According to r²SCAN+rVV10, Cs$_{3}$Tb$_{3}$PuS$_{8}$ (R-3m, #166) has an absolute difference between majority- and minority-spin VBM energies of 0.42 eV and an opposite-spin conduction band edge above the CBM of 1.14 eV.
According to r2SCAN meta-GGA, Pd$_{2}$Cu$_{5}$Au$_{2}$ (C2/m, #12) has an ε$_{2}$ at 0.5 eV excluding the intraband (Drude) term of 38, an ε$_{2}$ at 0.75 eV excluding the intraband (Drude) term of 18, an ε$_{2}$ at 1 eV excluding the intraband (Drude) term of 23, an ε$_{2}$ at 1.25 eV excluding the intraband (Drude) term of 21, an ε$_{2}$ at 1.5 eV excluding the intraband (Drude) term of 17 and an ε$_{2}$ at 2 eV excluding the intraband (Drude) term of 14.
According to HSE06 hybrid DFT, K$_{3}$AgCr$_{2}$O$_{8}$ (P-3m1, #164) has a calculated E$_{g}$ of 3.67 eV.
According to r2SCAN meta-GGA, V2P5 (Pnma) has a ρλ product along the least favorable axis of 41.2 ×10⁻¹⁶ Ω m².
According to r2SCAN meta-GGA, ScTiCu4Sn2 (P4/mmm) has a first-neighbor distance r(Cu–Sn) of 2.70 Å, a first-neighbor distance r(Ti–Cu) of 2.70 Å and a first-neighbor distance r(Sc–Cu) of 2.76 Å.
According to r²SCAN+rVV10, CsRb$_{2}$I$_{3}$ (P-3m1, #164) has an E$_{f}$ of -1.73 eV per atom.
According to r²SCAN+rVV10, Ba4PCl5 (Immm) has an average QTAIM atomic volume of Ba of 28.2 Å^3, an average QTAIM atomic volume of P of 43.6 Å^3 and an average QTAIM atomic volume of Cl of 36.1 Å^3.
According to r2SCAN meta-GGA, LaMg$_{4}$Ag$_{2}$ (P4$_{2}$/mnm, #136) has a La 5d partial density of states at the Fermi level per eV per La atom of 1.42, a La 4f partial density of states at the Fermi level per eV per La atom of 0.091 and an Ag 4d partial density of states at the Fermi level per eV per Ag atom of 0.030.